Crystal  Symmetry  Theory  Result
K3LiAs2O7  #20  r2SCAN  electron effective mass me* along the c direction 0.53 m_e; conduction-band effective mass along a 0.55 m_e; effective mass of electrons along the crystallographic b axis 0.57 m_e
Na2MgZn2Se4  #12  r2SCAN  effective electron mass at 9° to the ab-plane normal 0.24 m_e; electron mass transverse to that direction 0.20 m_e
PdF5  #15  r²SCAN+rVV10  electron effective mass in a direction tilted 7 degrees from the a axis 2.8 m_e; effective electron mass at 7° to the ab-plane normal 12 m_e; effective mass of electrons along the crystallographic b axis 12 m_e
ZrS4Cl6  P-1  r²SCAN+rVV10  electron effective mass along a direction 18° from [001] 10 m_e; effective electron mass at 19° to the b* axis 23 m_e; electron effective mass in a direction tilted 15 degrees from the a axis 32 m_e
Cs2MgGeO4  #7  r2SCAN  electron effective mass in a direction tilted 3 degrees from the a axis 0.39 m_e; electron mass transverse to that direction 0.38 m_e
La3SbS6  Cmc21  r²SCAN+rVV10  effective mass of electrons along the crystallographic b axis 0.94 m_e; conduction-band effective mass along a 1.2 m_e; electron effective mass me* along the c direction 2.2 m_e
CaGeIrO6  #163  r2SCAN  me* in the ab plane 1.5 m_e; electron effective mass me* along the c direction 6.8 m_e
NbSbO4  Cm  r2SCAN  effective mass of electrons along the crystallographic b axis 0.69 m_e; electron effective mass me* along the c direction 0.75 m_e; conduction-band effective mass along the bc-plane normal 7.5 m_e